Calculated properties

bare amorphous Al2O3, one impact of a neutral 25 eV Ar atom, incident along the normal, aimed at a point 0.1 Å from the highest atom, which is O, on a line that passes 0.10 Å from O at the top and 1.49 Å from Al 0.5 Å below the top, slab at 0 K
functional: RPBE on r²SCAN geometries
remark: not checked against measurements; one trajectory, not a mean; a learned potential made the glass
post-impact energy of the relaxed slab and all species leaving it, kinetic energy excluded, with respect to the original slab and the isolated projectile: 0.80 eV

initially bare TiN(100), after 5.6 exchanges per nm² of N for O, one impact of a neutral 25 eV Ar atom, incident along the normal, on a line that passes 1.02 Å from O at the top and 1.35 Å from Ti 0.2 Å below the top, slab at 0 K
functional: r2SCAN
remark: not checked against measurements; one trajectory, not a mean
post-impact energy of the relaxed slab and all species leaving it, kinetic energy excluded, with respect to the original slab and the isolated projectile: 1.80 eV

bare Ru(0001), one impact of a neutral 5 eV Cl atom, incident along the normal, aimed at a point 0.1 Å from the highest Ru atom, on a line that passes 0.10 Å from Ru at the top and 1.48 Å from Ru 2.0 Å below the top, slab at 0 K
functional: r2SCAN
remark: not checked against measurements; one trajectory, not a mean
net energy change after the Cl impact: relaxed slab with the Cl plus whatever left it at rest, minus pristine slab plus free Cl: -3.89 eV

Br-terminated Si(100)-(2×1) (one Br per dimer atom), one impact of a neutral 75 eV Ar atom, incident along the normal, aimed at a point 0.1 Å from the highest Si atom, on a line that passes 0.77 Å from Br 2.1 Å above the top and 0.10 Å from Si at the top, slab at 0 K
functional: RPBE on r²SCAN geometries
remark: not checked against measurements; not converged with the k-mesh; a longer run might end differently; one trajectory, not a mean
post-impact energy of the relaxed slab and all species leaving it, kinetic energy excluded, with respect to the original slab and the isolated projectile: 12.75 eV